crystal; symmetry; method; remark; highest zone-center phonon frequency [cm-1]
K2TaNbO6; P4/mmm; DFT (PBEsol); without LO-TO splitting; 819
InGaAsSb; Pmm2; DFT (PBE); without LO-TO splitting; 214
Ca2Zn3Si; R-3m; PET-OMAD-S (machine-learned potential); without LO-TO splitting; 232
LuTaO₄; I-4m2; MACE-MPA-0 (machine-learned potential); without LO-TO splitting; 670